Simulation summary

* the gas-phase reaction TaCl4(O2CH) → TaCl4 + O2CH: PBE0-D3(BJ) (remark: not checked against measurements) DH_298 (bond dissociation enthalpy) 381.5 kJ mol⁻¹, ΔrS(298 K, 1 bar) 195 J/(mol K)
* gas-phase reaction Mn(guan)2 → Mn(guan) + guan, guan: N,N'-diisopropyl-2-dimethylamidoguanidinato: r²SCAN-D4//PBE0-D3(BJ) (remark: not checked against measurements) DH_298 (bond dissociation enthalpy) 361.1 kJ mol⁻¹